According to DFT (r2SCAN), a Ga atom (bonded to 4 O; 2.50 Å from the defect) at interstitial H (charge -1; as a hydroxyl; nearest metals Ga at 2.4 Å, Ga at 2.5 Å, Zn at 2.5 Å, Ga at 2.6 Å and In at 2.7 Å) in amorphous InGaZnO4 (cooled at 3 K/ps) (remark: not checked against measurements; a learned potential made the glass; metals trap two of the electrons, and in HSE06 such forms are almost never as stable as charge +1; includes a lasting rearrangement of the glass; without the cell's charged background, about 0.2 eV higher per unit of positive charge; with the core hole its sign may differ) has an initial-state Ga 1s core-level shift (CLS) from the mean Ga binding energy in the defect-free film of 0.21 eV and a ΔE_B(Ga 1s, initial state) with respect to the same site in the defect-free cell of -0.06 eV.
According to DFT (r2SCAN), a Ga atom (bonded to 4 O; 3.39 Å from the defect) at an O vacancy holding one H (charge +1; as H on metal; the missing O was bonded to 3 Ga; nearest metals Ga at 1.9 Å, Ga at 2.3 Å, Ga at 2.3 Å, Zn at 2.5 Å and Ga at 3.4 Å) in amorphous 1:2:1 indium-gallium-zinc oxide (remark: not checked against measurements; a learned potential made the glass; without the cell's charged background, about 0.2 eV higher per unit of positive charge; with the core hole its sign may differ) has an initial-state Ga 1s core-level shift (CLS) from the mean Ga binding energy in the defect-free film of -0.02 eV and a ΔE_B(Ga 1s, initial state) with respect to the same site in the defect-free cell of 0.15 eV.
At the DFT (r2SCAN) level, a Ga atom (bonded to 4 O; 2.29 Å from the defect) at interstitial H (charge -1; as a hydroxyl; nearest metals Ga at 2.3 Å, Zn at 2.4 Å, Zn at 2.7 Å, Zn at 2.8 Å and In at 3.0 Å) in amorphous In-Ga-Zn oxide (In:Ga:Zn = 1:3:6) (remark: not checked against measurements; a learned potential made the glass; metals trap two of the electrons, and in HSE06 such forms are almost never as stable as charge +1; without the cell's charged background, about 0.2 eV higher per unit of positive charge; with the core hole its sign may differ) shows an initial-state Ga 1s core-level shift (CLS) from the mean Ga binding energy in the defect-free film of 0.34 eV and a ΔE_B(Ga 1s, initial state) with respect to the same site in the defect-free cell of 0.72 eV.
At the DFT (r2SCAN) level, a Ga atom (neighbours O at 1.80, 1.82, 1.83 and 1.84 Å; nearest metal Ga at 3.04 Å) in amorphous 1:3:2 indium-gallium-zinc oxide (quenched, defect-free, sample ID 1) (remark: not checked against measurements; a learned potential made the glass) shows an initial-state Ga 1s core-level shift (CLS) from the mean Ga binding energy in the defect-free film of -0.21 eV.
At the DFT (r2SCAN) level, a Ga atom (bonded to 5 O; 3.97 Å from the defect) at an O vacancy holding two H (charge 0; as two H on metals; the missing O was bonded to 1 In and 2 Ga; nearest metals Ga at 2.1 Å, Ga at 2.4 Å, In at 2.5 Å, Ga at 2.9 Å and Ga at 3.3 Å) in amorphous 1:4:1 indium-gallium-zinc oxide (remark: not checked against measurements; a learned potential made the glass; with the core hole its sign may differ) shows an initial-state Ga 1s core-level shift (CLS) from the mean Ga binding energy in the defect-free film of -0.16 eV and a ΔE_B(Ga 1s, initial state) with respect to the same site in the defect-free cell of -0.01 eV.
At the DFT (r2SCAN) level, a Ga atom (bonded to 4 O; 3.30 Å from the defect) at interstitial H (charge -1; as a hydroxyl; nearest metals Zn at 2.5 Å, In at 2.6 Å, Zn at 2.6 Å, Zn at 2.9 Å and Zn at 3.0 Å) in amorphous In-Ga-Zn oxide (In:Ga:Zn = 1:1:2) (remark: not checked against measurements; a learned potential made the glass; it may ionize in a larger cell; metals trap two of the electrons, and in HSE06 such forms are almost never as stable as charge +1; includes a lasting rearrangement of the glass; without the cell's charged background, about 0.2 eV higher per unit of positive charge; with the core hole its sign may differ) shows an initial-state Ga 1s core-level shift (CLS) from the mean Ga binding energy in the defect-free film of -0.21 eV and a ΔE_B(Ga 1s, initial state) with respect to the same site in the defect-free cell of 0.05 eV.
According to DFT (r2SCAN), a Ga atom (with a share of the trapped electrons; neighbours O at 1.88, 1.98 and 2.04 Å; nearest metal Ga at 2.63 Å; 1.52 Å from the defect) at an O vacancy (charge 0; the missing O was bonded to 3 Ga; nearest metals Ga at 1.5 Å, Ga at 1.6 Å, Ga at 2.5 Å, Ga at 3.3 Å and Ga at 3.3 Å) in amorphous form of Ga₂O₃ (remark: not checked against measurements; a learned potential made the glass; with the core hole its sign may differ) has an initial-state Ga 1s core-level shift (CLS) from the mean Ga binding energy in the defect-free film of 0.01 eV and a ΔE_B(Ga 1s, initial state) with respect to the same site in the defect-free cell of -0.02 eV.
According to DFT (r2SCAN), a Ga atom (with a share of the trapped electrons; neighbours O at 1.98, 2.04, 2.04 and 2.05 Å; nearest metal Ga at 2.56 Å; 1.64 Å from the defect) at an O vacancy (charge 0; the missing O was bonded to 3 Ga; nearest metals Ga at 1.5 Å, Ga at 1.6 Å, Ga at 2.3 Å, In at 3.1 Å and Ga at 3.4 Å) in amorphous InGaO_x (In/Ga = 1/5) (remark: not checked against measurements; a learned potential made the glass; with the core hole its sign may differ) has an initial-state Ga 1s core-level shift (CLS) from the mean Ga binding energy in the defect-free film of 0.47 eV and a ΔE_B(Ga 1s, initial state) with respect to the same site in the defect-free cell of 0.12 eV.
At the DFT (r2SCAN) level, a Ga atom (bonded to 5 O; 2.69 Å from the defect) at an O vacancy holding one H (charge -1; as H on metal; the missing O was bonded to 3 In and 1 Ga; nearest metals Ga at 1.3 Å, In at 1.7 Å, In at 2.6 Å, In at 2.6 Å and In at 3.7 Å) in amorphous InGaO_x (In/Ga = 3/1) (remark: not checked against measurements; a learned potential made the glass; metals trap two of the electrons, and in HSE06 such forms are almost never as stable as charge +1; without the cell's charged background, about 0.2 eV higher per unit of positive charge; with the core hole its sign may differ) shows an initial-state Ga 1s core-level shift (CLS) from the mean Ga binding energy in the defect-free film of 0.23 eV and a ΔE_B(Ga 1s, initial state) with respect to the same site in the defect-free cell of 0.03 eV.
At the DFT (r2SCAN) level, a Ga atom (bonded to 5 O; 2.92 Å from the defect) at interstitial H (charge +1; as a hydroxyl; nearest metals In at 2.3 Å, Ga at 2.6 Å, In at 2.6 Å, In at 2.7 Å and Ga at 2.9 Å) in amorphous In-Ga-Zn oxide (In:Ga:Zn = 2:2:1) (remark: not checked against measurements; a learned potential made the glass; without the cell's charged background, about 0.2 eV higher per unit of positive charge; with the core hole its sign may differ) shows an initial-state Ga 1s core-level shift (CLS) from the mean Ga binding energy in the defect-free film of -0.23 eV and a ΔE_B(Ga 1s, initial state) with respect to the same site in the defect-free cell of -0.05 eV.
At the DFT (r2SCAN) level, a Ga atom (bonded to 4 O; 3.69 Å from the defect) at an O vacancy (charge +2; the missing O was bonded to 1 In and 2 Ga; nearest metals In at 2.2 Å, Ga at 2.2 Å, Ga at 2.3 Å, In at 3.4 Å and Zn at 3.4 Å) in amorphous In-Ga-Zn oxide (In:Ga:Zn = 2:3:1) (remark: not checked against measurements; a learned potential made the glass; without the cell's charged background, about 0.2 eV higher per unit of positive charge; with the core hole its sign may differ) shows an initial-state Ga 1s core-level shift (CLS) from the mean Ga binding energy in the defect-free film of 0.19 eV and a ΔE_B(Ga 1s, initial state) with respect to the same site in the defect-free cell of 0.21 eV.